DFT results

ScMnRhPt (space group F-43m) was studied in DFT-LDA, where its net spin moment equals 1.14 Bohr magnetons per atom.

CdSrCs2Cl6 (space group Fm-3m, no. 225) (-0.8% (110) biaxial strain) was studied in GGA-PBEsol, where its strain energy equals 0.563 meV/atom and its mean in-plane stress σ_∥ (positive = tensile) equals -0.363 GPa.

Within HSE, AlYSc2N4 (space group P4mm, no. 99) is found to have a volume of 11.7 Å³ per atom.

Rb2SCl4I2 (space group I4/mmm, no. 139) was studied in HSE, where its calculated E_g (direct) equals 1.793 eV.

Within GGA-PBEsol, Al3Ti4 (space group P6/mmm, no. 191) is found to have a bulk modulus of 122 GPa.

Within HSE06+D3(BJ), Ti2NbSe6 (space group R-3, no. 148) is found to have a DOS near E_F (about ±0.2 eV) of 0.337 states/eV per atom.

Within r²SCAN+SOC, Zn3LiZr4 (space group P4/mmm, no. 123) is found to have a formation energy from the elements of -0.15 eV/atom.

Within DFT-LDA, VCsN2 (space group Fd-3m, no. 227) is found to have a volume of 17.4 Å³ per atom.

Within r²SCAN, BeK2Cs2Sb2 (space group R-3m, no. 166) (same cell size and shape as Cs2K2BeAs2) is found to have an average nearest-neighbor distance of 2.966 angstrom and an average distance from the Sb site to its first coordination shell of 2.204 angstrom.

Within r²SCAN, InScKCsCl6 (space group R3, no. 146) is found to have a volume of 32.0 Å³ per atom.

Within HSE, SnIn2GeSe4 (space group P2/m, no. 10) is found to have a frequency of the lowest Γ-point optical mode (negative values denote imaginary frequencies) of 16.18 cm-1.

Within MS-PBEl, NaCu2 (space group Fd-3m) is found to have a formation energy from the elements of 0.15 eV/atom.